Computed values

| Compound | Symmetry | Case | Theory | Remark | ω_max(Γ) [cm⁻¹] |
|---|---|---|---|---|---|
| As2BaIrNi | #119 | - | SevenNet-0 (machine-learned potential) | without LO-TO splitting | 211 |
| BiHfNi | #216 | +1.5% isotropic strain within the (110) plane | SevenNet-0 (machine-learned potential) | without LO-TO splitting | 171 |